First-principles data

Compound  System  Theory  Remark  Result
Fe_4 supported on non-terminated Si(100) with a p(2×2) buckled-dimer structure  lowest-energy structure found, unreacted with the surface  r2SCAN+rVV10  this method missed its lab check; an atom lies within the surface; the lowest form lies wholly beneath the top layer; the intact adatom is only metastable; rests on an intact structure that is metastable against reacting with the surface; its magnetic state differs between methods; the flat form isn't level  island binding energy per atom with respect to well-separated adatoms (> 0 if bound) 0.30 eV
adsorbed palladium cluster of 2 atoms on clean ZrN(100)  lowest-energy structure found, unreacted with the surface  r2SCAN+rVV10  this method missed its lab check  island binding energy per atom with respect to well-separated adatoms (> 0 if bound) 0.25 eV; detachment energy of one atom to an isolated adatom 0.50 eV; cohesive energy per atom of the adsorbed cluster, including its bonding to the surface, vs. free atoms (positive = bound) 3.72 eV
adsorbed manganese cluster of 4 atoms on clean GaN(10-10)  lowest-energy structure found, unreacted with the surface  rev-vdW-DF2  the same calculation in r2SCAN+rVV10 missed its lab check; the intact adatom is only metastable; a much lower form may have been missed; the flat form isn't level  island binding energy per atom with respect to well-separated adatoms (> 0 if bound) 0.38 eV; detachment energy of one atom to an isolated adatom 0.99 eV
a 6-atom Sb cluster on monolayer 1T-SnS2  lowest form found, unreacted with the surface  rev-vdW-DF2  the same calculation in r2SCAN+rVV10 missed its lab check; a cluster changed between flat and heaped in this method; the flat form isn't level  island binding energy per atom with respect to well-separated adatoms (> 0 if bound) 1.03 eV; detachment energy of one atom to an isolated adatom 0.89 eV; cohesive energy per atom of the adsorbed cluster, including its bonding to the surface, vs. free atoms (positive = bound) 2.54 eV; energy required to break up into separate 4- and 2-atom clusters on the surface 1.07 eV; energy required to break up into separate 3- and 3-atom clusters on the surface 0.89 eV
Ti cluster of 4 atoms on β-Si3N4(10-10) carrying 4.5 NH2/nm² and 4.5 NH/nm²  lowest-energy structure found, unreacted with the surface  r2SCAN+rVV10  this method missed its lab check; may include a change of the surface itself; rests on an intact structure that is metastable against reacting with the surface  island binding energy per atom with respect to well-separated adatoms (> 0 if bound) 1.34 eV; detachment energy of one atom to an isolated adatom 1.95 eV
Mg_6 supported on hydroxylated α-Al2O3 (0001) with 15.3 bridging OH/nm²  lowest-energy structure found, unreacted with the surface  HSE06+D3(BJ)//r2SCAN+rVV10  the same calculation in r2SCAN+rVV10 missed its lab check  island binding energy per atom with respect to well-separated adatoms (> 0 if bound) 0.25 eV; cohesive energy per atom of the adsorbed cluster, including its bonding to the surface, vs. free atoms (positive = bound) 0.84 eV; energy required to break up into separate 4- and 2-atom clusters on the surface 0.32 eV
adsorbed aluminum cluster of 2 atoms on clean RuAl(110)  lowest-energy structure found, unreacted with the surface  DFT (PBEsol)  the same calculation in r2SCAN+rVV10 missed its lab check  island binding energy per atom with respect to well-separated adatoms (> 0 if bound) 0.01 eV; detachment energy of one atom to an isolated adatom 0.02 eV; energy per metal atom referenced to the bulk phase of the metal -0.78 eV; cohesive energy per atom of the adsorbed cluster, including its bonding to the surface, vs. free atoms (positive = bound) 4.59 eV
Cu_6 cluster on the clean m-WO3(001) surface  lowest-energy structure found, unreacted with the surface  DFT (PBEsol)  the same calculation in r2SCAN+rVV10 missed its lab check  island binding energy per atom with respect to well-separated adatoms (> 0 if bound) -0.36 eV; detachment energy of one atom to an isolated adatom 0.16 eV; energy per metal atom referenced to the bulk phase of the metal 0.90 eV; cohesive energy per atom of the adsorbed cluster, including its bonding to the surface, vs. free atoms (positive = bound) 3.17 eV; energy required to break up into separate 4- and 2-atom clusters on the surface 0.29 eV; energy required to break up into separate 3- and 3-atom clusters on the surface 0.45 eV
Nb6/Pt(111)  lowest-energy structure found, unreacted with the surface  DFT (PBEsol)  the same calculation in r2SCAN+rVV10 missed its lab check  island binding energy per atom with respect to well-separated adatoms (> 0 if bound) -0.32 eV; detachment energy of one atom to an isolated adatom -0.38 eV; energy per metal atom referenced to the bulk phase of the metal 0.39 eV; energy required to break up into separate 4- and 2-atom clusters on the surface 0.13 eV; energy required to break up into separate 3- and 3-atom clusters on the surface 0.24 eV
Mn_6 cluster on monolayer MoS2  lowest-energy structure found, unreacted with the surface  rev-vdW-DF2  the same calculation in r2SCAN+rVV10 missed its lab check  island binding energy per atom with respect to well-separated adatoms (> 0 if bound) 0.93 eV; detachment energy of one atom to an isolated adatom 0.90 eV
adsorbed cobalt cluster of 6 atoms on clean AlN(10-10)  lowest-energy structure found, unreacted with the surface  HSE06+D3(BJ)//r2SCAN+rVV10  the same calculation in r2SCAN+rVV10 missed its lab check; a larger cell may hold a lower, longer shape  island binding energy per atom with respect to well-separated adatoms (> 0 if bound) 0.47 eV; cohesive energy per atom of the adsorbed cluster, including its bonding to the surface, vs. free atoms (positive = bound) 2.82 eV; energy required to break up into separate 4- and 2-atom clusters on the surface 0.69 eV
adsorbed Pd6 cluster on the basal plane of monolayer 1T-HfS2  lowest-energy structure found, unreacted with the surface  HSE06+D3(BJ)//r2SCAN+rVV10  the same calculation in r2SCAN+rVV10 missed its lab check; a larger cell may hold a lower, longer shape  island binding energy per atom with respect to well-separated adatoms (> 0 if bound) -0.29 eV; cohesive energy per atom of the adsorbed cluster, including its bonding to the surface, vs. free atoms (positive = bound) 2.98 eV
a 5-atom Pd cluster on TiN(111), with a full layer of O in the places of the next N  lowest form found, unreacted with the surface  r2SCAN+rVV10  this method missed its lab check; an idealized termination  island binding energy per atom with respect to well-separated adatoms (> 0 if bound) 0.80 eV; detachment energy of one atom to an isolated adatom 1.07 eV; cohesive energy per atom of the adsorbed cluster, including its bonding to the surface, vs. free atoms (positive = bound) 2.62 eV; energy required to break up into separate 3- and 2-atom clusters on the surface 2.68 eV
adsorbed palladium cluster of 2 atoms on clean InP(110)  energetically lowest form found, including reactive binding to the surface  DFT (PBEsol)  the same calculation in r2SCAN+rVV10 missed its lab check; an atom lies within the surface; includes the cost of raising sunken adatoms to the surface; it reacts with the surface, and a lower structure may well be missing  island binding energy per atom with respect to well-separated adatoms (> 0 if bound) 0.06 eV
Re_4 cluster on monolayer MoSe2  lowest-energy structure found, unreacted with the surface  DFT (PBEsol)  the same calculation in r2SCAN+rVV10 missed its lab check; rests on an intact structure that is metastable against reacting with the surface  island binding energy per atom with respect to well-separated adatoms (> 0 if bound) 3.00 eV; detachment energy of one atom to an isolated adatom 4.45 eV; energy per metal atom referenced to the bulk phase of the metal 3.85 eV; cohesive energy per atom of the adsorbed cluster, including its bonding to the surface, vs. free atoms (positive = bound) 4.93 eV; energy required to break up into separate 2- and 2-atom clusters on the surface 5.43 eV
Ir_3 supported on non-terminated Ge(100) with a p(2×2) buckled-dimer structure  energetically lowest form found, including reactive binding to the surface  r2SCAN+rVV10  this method missed its lab check; may include a change of the surface itself; an atom lies within the surface; the lowest form lies wholly beneath the top layer; it reacts with the surface, and a lower structure may well be missing  island binding energy per atom with respect to well-separated adatoms (> 0 if bound) 0.44 eV; energy per metal atom referenced to the bulk phase of the metal 0.29 eV
Re_2 cluster on the clean m-HfO2(-111) surface  lowest-energy structure found, unreacted with the surface  rev-vdW-DF2  the same calculation in r2SCAN+rVV10 missed its lab check; rests on an intact structure that is metastable against reacting with the surface  island binding energy per atom with respect to well-separated adatoms (> 0 if bound) 1.61 eV; detachment energy of one atom to an isolated adatom 3.23 eV; energy per metal atom referenced to the bulk phase of the metal 4.28 eV; cohesive energy per atom of the adsorbed cluster, including its bonding to the surface, vs. free atoms (positive = bound) 3.80 eV
Sb5/Ir(111)  lowest-energy structure found, unreacted with the surface  r2SCAN+rVV10  this method missed its lab check; the program warned about an electronic state  island binding energy per atom with respect to well-separated adatoms (> 0 if bound) -0.16 eV; detachment energy of one atom to an isolated adatom -0.27 eV; cohesive energy per atom of the adsorbed cluster, including its bonding to the surface, vs. free atoms (positive = bound) 4.65 eV; energy required to break up into separate 3- and 2-atom clusters on the surface -0.48 eV
Re6/Ti(0001)  lowest-energy structure found, unreacted with the surface  RPBE  the same calculation in r2SCAN+rVV10 missed its lab check; a larger cell may hold a lower, longer shape; the slab's magnetism may be an artefact  island binding energy per atom with respect to well-separated adatoms (> 0 if bound) 0.39 eV; detachment energy of one atom to an isolated adatom 0.53 eV; energy per metal atom referenced to the bulk phase of the metal 0.76 eV; cohesive energy per atom of the adsorbed cluster, including its bonding to the surface, vs. free atoms (positive = bound) 6.28 eV; energy required to break up into separate 4- and 2-atom clusters on the surface 0.95 eV; energy required to break up into separate 3- and 3-atom clusters on the surface 1.19 eV
adsorbed indium cluster of 6 atoms on clean GaAs(110)  lowest-energy structure found, unreacted with the surface  DFT (PBEsol)  the same calculation in r2SCAN+rVV10 missed its lab check; the flat form isn't level  island binding energy per atom with respect to well-separated adatoms (> 0 if bound) 0.42 eV; cohesive energy per atom of the adsorbed cluster, including its bonding to the surface, vs. free atoms (positive = bound) 2.49 eV; energy required to break up into separate 4- and 2-atom clusters on the surface 0.84 eV; energy required to break up into separate 3- and 3-atom clusters on the surface 0.90 eV
a 3-atom Au cluster on monolayer MoTe2  lowest form found, unreacted with the surface  rev-vdW-DF2  the same calculation in r2SCAN+rVV10 missed its lab check; a cluster changed between flat and heaped in this method; the flat form may be barely stable, or a saddle  island binding energy per atom with respect to well-separated adatoms (> 0 if bound) 0.71 eV; detachment energy of one atom to an isolated adatom 0.87 eV; energy per metal atom referenced to the bulk phase of the metal 1.39 eV; cohesive energy per atom of the adsorbed cluster, including its bonding to the surface, vs. free atoms (positive = bound) 1.98 eV
Nb4/Ta(110)  lowest-energy structure found, unreacted with the surface  RPBE  the same calculation in r2SCAN+rVV10 missed its lab check  island binding energy per atom with respect to well-separated adatoms (> 0 if bound) 0.57 eV; detachment energy of one atom to an isolated adatom 0.85 eV; energy per metal atom referenced to the bulk phase of the metal 0.37 eV; cohesive energy per atom of the adsorbed cluster, including its bonding to the surface, vs. free atoms (positive = bound) 6.02 eV; energy required to break up into separate 2- and 2-atom clusters on the surface 0.90 eV
In_2/(2×1)-O/Mo(110) (θ_O = 0.5 ML, O at 3-fold hollow sites)  lowest-energy structure found, unreacted with the surface  DFT (PBEsol)  the same calculation in r2SCAN+rVV10 missed its lab check  island binding energy per atom with respect to well-separated adatoms (> 0 if bound) 0.09 eV; detachment energy of one atom to an isolated adatom 0.17 eV; cohesive energy per atom of the adsorbed cluster, including its bonding to the surface, vs. free atoms (positive = bound) 2.81 eV
Mn5/Al(111)  lowest-energy structure found, unreacted with the surface  r2SCAN+rVV10  this method missed its lab check; rests on an intact structure that is metastable against reacting with the surface  island binding energy per atom with respect to well-separated adatoms (> 0 if bound) 0.54 eV; detachment energy of one atom to an isolated adatom 0.74 eV; cohesive energy per atom of the adsorbed cluster, including its bonding to the surface, vs. free atoms (positive = bound) 2.68 eV; energy required to break up into separate 3- and 2-atom clusters on the surface 0.97 eV
a 4-atom Zn cluster on bare TaC(100)  lowest form found, unreacted with the surface  RPBE  the same calculation in r2SCAN+rVV10 missed its lab check  island binding energy per atom with respect to well-separated adatoms (> 0 if bound) 0.31 eV; detachment energy of one atom to an isolated adatom 0.58 eV; energy per metal atom referenced to the bulk phase of the metal 0.34 eV; cohesive energy per atom of the adsorbed cluster, including its bonding to the surface, vs. free atoms (positive = bound) 0.40 eV; energy required to break up into separate 2- and 2-atom clusters on the surface 0.52 eV
Ni_4/ZnO(10-10) (wurtzite, bare surface)  lowest-energy structure found, unreacted with the surface  HSE06+D3(BJ)//r2SCAN+rVV10  the same calculation in r2SCAN+rVV10 missed its lab check; the intact adatom is only metastable; the flat form isn't level  island binding energy per atom with respect to well-separated adatoms (> 0 if bound) 0.54 eV
4-atom Fe cluster on a single sheet of h-BN  lowest-energy structure found, unreacted with the surface  DFT (PBEsol)  the same calculation in r2SCAN+rVV10 missed its lab check  island binding energy per atom with respect to well-separated adatoms (> 0 if bound) 2.13 eV; detachment energy of one atom to an isolated adatom 2.66 eV; energy per metal atom referenced to the bulk phase of the metal 2.96 eV; cohesive energy per atom of the adsorbed cluster, including its bonding to the surface, vs. free atoms (positive = bound) 2.70 eV; energy required to break up into separate 2- and 2-atom clusters on the surface 3.26 eV